Crystal & Symmetry & System & Functional & Remark & Result \\
\hline
MgScCu$_2$ & P6$_3$/mmc, No. 194 & - & HSE & - & density of states within about 0.2 eV of the Fermi level 0.581 states/eV per atom \\
BaI$_4$ & P$\bar{1}$, No. 2 & - & GGA-PBEsol & doubtful & electron effective mass 1.28 m_e \\
Mg$_7$In$_2$Ga$_2$ & C2/m, No. 12 & - & WC & - & density of states within about 0.4 eV of the Fermi level 0.350 states/eV per atom \\
ZB gallium arsenide & - & $\mathrm{P_{Ga}}$ defect, 1 out of 16 & DSH & - & calculated gap between filled and empty levels 0.664 eV \\
YbAl2Si2 & P-3m1 & neutral H interstitial, 30-atom cell & HSE & - & density of states within about 0.4 eV of the Fermi level 0.149 states/eV per atom \\
ordered Sc$_{0.25}$Ga$_{0.25}$Al$_{0.25}$In$_{0.25}$N & Pm, No. 6 & $\mathrm{Cd_{Sc}}$ defect, 1 out of 4 & HISS & doubtful & calculated widest gap near the Fermi level 1.825 eV \\
Ca$_3$Pt$_4$Si$_2$ & C2/m, No. 12 & - & SCAN+rVV10 & - & density of states within about 0.4 eV of the Fermi level 0.456 states/eV per atom \\
CaScB$_4$ & P6/mmm, No. 191 & - & PET-OMAD-S (machine-learned potential) & - & lowest optical phonon at the zone centre (negative if imaginary) 185.7 cm⁻¹ \\
TaRuPt$_4$ & F$\bar{4}$3m, No. 216 & - & MACE-MPA-0 (machine-learned potential) & - & volume 16 Å³/atom \\
copper aluminate & I4$_1$/amd, No. 141 & $\mathrm{C_{Al}}$ defect, 1 out of 8 & v2-sregTM & doubtful: the run may have ended in a false, metastable or unconverged electronic or spin state & density of states within about 0.4 eV of the Fermi level 0.260 states/eV per atom; spin polarisation near the Fermi level -53.32 %; net spin moment of the cell 2.321 μB; largest spin moment on one atom 0.618 μB \\
ordered Hf$_{0.8}$Zr$_{0.2}$SSe & Cm, No. 8 & $\mathrm{As_{Se}}$ defect (site 5 of 5), 1 out of 10 & r2SCAN+D3(BJ) & - & substitution energy 2.4 eV \\
AlGaPSb & Pm & - & PET-OMAD-S (machine-learned potential) & - & longitudinal speed of sound in a polycrystal 4.964 km/s; transverse speed of sound in a polycrystal 2.758 km/s; elastic Debye temperature 316.6 K \\
Ge$_2$Si$_{10}$H$_3$ & - & nanosheet, H → Br in the outermost H layer & HSE & - & ionization potential 5.7 eV \\
AuGaSe$_2$ & P4$_2$/m, No. 84 & $\mathrm{As_{Se}}$ defect, 1 out of 16 & r2SCAN+D4 & doubtful: it relaxed to a cell whose proportions differ from the given one's by over 8% & net spin moment of the cell 1 μB; largest spin moment on one atom 0.302 μB \\
PbSnSe2 & P-1 & Bi substituting for Se (next to 2 Pb and 4 Sn), 1 in 12 & r²SCAN & doubtful: it includes the strain energy of another functional's geometry & substitution energy 1.6 eV \\
TaCu$_2$Al & P4mm, No. 99 & (1 1 0) facet, 9.9 Å thick film & r2SCAN+SOC & - & surface energy 2.1 J/m2 \\